First-principles data

Ir2PtNi (space group I-4m2) by HSE12s+SOC => calculated band gap 0.00 eV
triclinic Zn2Pb2PBi2Sb (space group No. 1) by HSE06 => calculated band gap 0.00 eV